{"compound": "CsVPS5", "space_group": "P-1", "method": "r2SCAN+rVV10", "field gradient Vzz (Cs) [×10²¹ V/m²]": -5.16, "field gradient's asymmetry (Cs)": 0.97, "quadrupole coupling size (Cs) [MHz]": 0.428, "highest NQR line (Cs) [MHz]": 0.082, "field gradient Vzz (V) [×10²¹ V/m²]": -4.58, "field gradient's asymmetry (V)": 0.11}
{"compound": "Cu2OF2", "space_group": "Ibam", "method": "r2SCAN+U", "largest spin moment within a sphere [μB]": 0.69, "mean spin splitting in the top 1 eV of filled states [eV]": 0.059, "mean spin splitting in the bottom 1 eV of empty states [eV]": 0.007, "best other order less best altermagnet [meV per magnetic atom]": 0.9}
{"compound": "RaEuHfSnO6", "space_group": "F-43m", "method": "r²SCAN", "electrons per atom (filled shells, Eu 5d)": 0.7, "band centre from the valence band top (filled shells, Eu 5d) [eV]": -5.42, "electrons per atom (filled shells, Eu 4f)": 7.0, "band centre from the valence band top (filled shells, Eu 4f) [eV]": -0.10, "electrons per atom (filled shells, Hf 5d)": 1.7, "band centre from the valence band top (filled shells, Hf 5d) [eV]": -6.24}
{"compound": "Na2BaPuCl8", "space_group": "P2/m", "method": "r2SCAN+U", "mean Bader charge (Na) [e]": 0.90, "mean Bader charge (Ba) [e]": 1.64, "mean Bader charge (Pu) [e]": 2.31, "mean Bader charge (Cl) [e]": -0.72}
{"compound": "Zr2Cu5Al", "space_group": "Pbam", "method": "r²SCAN", "permittivity at 633 nm (ε1)": -4.6, "permittivity at 633 nm (ε2)": 23}
{"compound": "NiPt6Ga", "space_group": "P4/mmm", "method": "r²SCAN", "states at Fermi level with spin-orbit coupling [per eV per atom]": 1.01}
{"compound": "NbRu6Al5", "space_group": "Cmmm", "method": "r²SCAN", "absorption of a small sphere in water (400 to 700 nm) [μm²/μm³]": 9.8, "absorption of a small sphere in water (700 to 1350 nm) [μm²/μm³]": 11}
{"compound": "Na3NbSe4", "space_group": "P-43m", "method": "r2SCAN+rVV10", "computed band gap [eV]": 2.64}
{"compound": "LaCu2Sn2", "space_group": "C2/m", "method": "r²SCAN", "electrons per atom (filled shells, La 5d)": 2.2, "band centre from the Fermi level (filled shells, La 5d) [eV]": -2.29, "electrons per atom (filled shells, La 4f)": 0.2, "band centre from the Fermi level (filled shells, La 4f) [eV]": -1.63, "electrons per atom (filled shells, Cu 3d)": 9.7, "band centre from the Fermi level (filled shells, Cu 3d) [eV]": -3.29}
{"compound": "Ba2Nd2Co4O11", "space_group": "P2/m", "method": "r2SCAN+U", "elastic constant (C11) [GPa]": 243, "elastic constant (C12) [GPa]": 84.3, "elastic constant (C13) [GPa]": 81.7, "elastic constant (C22) [GPa]": 258, "elastic constant (C23) [GPa]": 120, "elastic constant (C33) [GPa]": 234}
{"compound": "Ca3Ag4Al7", "space_group": "C2/m", "method": "r²SCAN", "elastic constant (C11) [GPa]": 125, "elastic constant (C12) [GPa]": 39.3, "elastic constant (C13) [GPa]": 41.2, "elastic constant (C22) [GPa]": 129, "elastic constant (C23) [GPa]": 56.5, "elastic constant (C33) [GPa]": 104}
{"compound": "Cs2SeOF4", "space_group": "Cmcm", "method": "r²SCAN", "electron density of states mass [m_e]": 3.6, "effective density of conduction states at 300 K [per cm³]": 1.7e+20, "distance to the next conduction band [eV]": 0.00, "hole mass [m_e]": 21, "hole density of states mass [m_e]": 20, "effective density of valence states at 300 K [per cm³]": 2.3e+21}